Simulation summary

- trigonal Sn₃S₅Se (P3m1), under 0.5 GPa pressure: PBE+D3(BJ) harmonic mean of the directional hole effective masses 0.572 mₑ
- orthorhombic KScZr₂O₆ (Pmm2), under 12 GPa pressure: r2SCAN (remark: doubtful) harmonic mean of the directional hole effective masses 2.327 mₑ
- In3GaSe2S2 (R3m), +1% biaxial strain in the (0001) plane: PBE+D3(BJ) (remark: doubtful) harmonic mean of the directional hole effective masses 0.316 mₑ
- monoclinic Ge₅Si₇ (Cm): LDA harmonic mean of the directional hole effective masses 0.158 mₑ
- GeHf3O8 (Immm): WC harmonic mean of the directional hole effective masses 1.820 mₑ
- tetragonal Sr₂HfTiO₆ (P4/mmm): PBEsol (remark: doubtful) harmonic mean of the directional hole effective masses 1.305 mₑ
- InGa2Al3P6 (Cm), +1.6% uniaxial strain along [001]: PBEsol harmonic mean of the directional hole effective masses 0.274 mₑ, strain-induced change in total energy 1.369 meV/atom, uniaxial stress (tension positive) 1.356 GPa
- trigonal In₃ScAl₂N₆ (P31m): PBEsol harmonic mean of the directional hole effective masses 0.564 mₑ
- monoclinic GeSiN₂O (P2₁), biaxially strained by -1.5% in the (100) plane: PBE (remark: doubtful) harmonic mean of the directional hole effective masses 1.905 mₑ
- rhombohedral KLiO₈I₂ (R3̄m), under 2.5 GPa pressure: PBE (remark: doubtful) harmonic mean of the directional hole effective masses 2.208 mₑ
- orthorhombic KScTi₂O₆ (Pmm2): r2SCAN (remark: doubtful) harmonic mean of the directional hole effective masses 2.169 mₑ
- LuLaTa2O8 (P2): PBE harmonic mean of the directional hole effective masses 4.211 mₑ
- InLiP2O6 (C2): PBE+D3(BJ) (remark: doubtful) harmonic mean of the directional hole effective masses 3.284 mₑ
- trigonal ordered Mg₀.₂₅Zn₀.₇₅O (P3m1), biaxially strained by -3.6% in the (0001) plane: PBEsol (remark: doubtful: the differences between the cells may be largely numerical noise or rounding) harmonic mean of the directional hole effective masses 0.716 mₑ
- orthorhombic Ge₃HfO₈ (Immm): PBE harmonic mean of the directional hole effective masses 1.631 mₑ
- Y2GeSiO7 (Cm), +2% uniaxial strain along [001]: PBEsol (remark: doubtful) harmonic mean of the directional hole effective masses 3.402 mₑ
- rhombohedral NaCuTa₂O₆ (R3), under 2 GPa pressure: PBEsol (remark: doubtful) harmonic mean of the directional hole effective masses 3.686 mₑ
- orthorhombic lithium hydrosulfide (Pmc2₁): PBE+D3(BJ) harmonic mean of the directional hole effective masses 0.936 mₑ
- B1 potassium bromide: PBE+D3(BJ) harmonic mean of the directional hole effective masses 1.319 mₑ
- orthorhombic Ga₃AlAs₃Sb (Pmm2): r2SCAN harmonic mean of the directional hole effective masses 0.131 mₑ
- marcasite iron(II) disulfide, +2% (001) biaxial strain, out-of-plane dimension fixed: PBE (remark: doubtful) harmonic mean of the directional hole effective masses 1.193 mₑ
- tetragonal ordered CdSe₀.₈Te₀.₂ (I4̄m2): PBEsol harmonic mean of the directional hole effective masses 0.123 mₑ
- 4H-zinc sulphide (P6₃mc): PBE+D4 harmonic mean of the directional hole effective masses 0.409 mₑ [expt.: ZnS (phase not stated): hole mass 0.59 m_e]
- monoclinic ordered MgS₀.₇₅Te₀.₂₅ (Pm), +2.25% uniaxial deformation along [010], cell otherwise fixed: PBEsol harmonic mean of the directional hole effective masses 0.722 mₑ, strain-induced change in total energy 2.939 meV/atom, uniaxial stress (tension positive) 1.665 GPa
- orthorhombic InAl₆PAs₆ (Imm2), fixed GaAl₆PAs₆ cell: WC harmonic mean of the directional hole effective masses 0.261 mₑ
- rhombohedral silver thioarsenite (R3c), uniaxial strain ε = +3% along [0001]: LDA harmonic mean of the directional hole effective masses 0.485 mₑ
- rhombohedral Mg₂SnSiO₆ (R3): LDA harmonic mean of the directional hole effective masses 2.034 mₑ
- rhombohedral lithium scandium tetrafluoride (R3̄m), [0001]–[11̄00] shear strain: +4.5%: PBE (remark: doubtful) harmonic mean of the directional hole effective masses 2.310 mₑ
- GaY2N3 (P3m1): PBEsol harmonic mean of the directional hole effective masses 2.374 mₑ, Voigt–Reuss–Hill shear modulus 34.02 GPa, VRH-averaged elastic modulus E 93.45 GPa, stiffness matrix element C11 174.2 GPa, stiffness matrix element C12 107.3 GPa
- tetragonal BaFBr (P4/nmm), fixed BaFCl cell: LDA harmonic mean of the directional hole effective masses 0.914 mₑ
- Ti2SnGeO8 (Cmm2): TPSS harmonic mean of the directional hole effective masses 1.620 mₑ
- cubic potassium hexabromoselenate (Fm3̄m), uniaxial strain ε = -2% along [111]: GLLB-SC (remark: doubtful) harmonic mean of the directional hole effective masses 1.844 mₑ